With revPBE+D3, we obtain for tetragonal Au1 La1 Sb2 (space group P4/nmm, tetragonal) a bulk modulus K of 77 GPa.
Calculations on Ti4Mn3Al (space group P4/mmm) with r2SCAN yield a bulk modulus K of 132 GPa.
Calculations on rock salt lithium bromide with LAK yield a bulk modulus K of 28 GPa. In experiments on LiBr (Fm-3m), the bulk modulus is 24.3 GPa (isothermal, static compression).
Calculations on C15 MgCu₂ with vdW-DF2 yield a bulk modulus K of 74 GPa. As measured, MgCu2 (Fd-3m) has a bulk modulus of 89.4 GPa (Voigt average from measured stiffnesses).